V6AlSn (Amm2)
functional: LDA
heat of formation: -0.10 eV per atom

Al$_{2}$NiSi (aluminum nickel silicide) (#194)
functional: PBEsol
heat of formation: -0.18 eV per atom

CoPt$_{2}$Cu intermetallic (#47)
functional: r2SCAN
heat of formation: -0.18 eV per atom

InAl5As4P2 (P3m1)
functional: PBEsol
heat of formation: -0.42 eV per atom

A15 Ti$_{3}$Ir (#223)
functional: r2SCAN
heat of formation: -0.62 eV per atom

InGaAt$_{6}$ (#5)
functional: vdW-DF-cx
remark: doubtful: it includes the strain energy of another functional's geometry
heat of formation: -0.45 eV per atom

Ta$_{8}$Co$_{3}$C (tantalum cobalt carbide) (#89)
functional: r2SCAN+rVV10
heat of formation: -0.15 eV per atom

boron monoselenide (BSe) (#42)
functional: optPBE-vdW
heat of formation: -0.14 eV per atom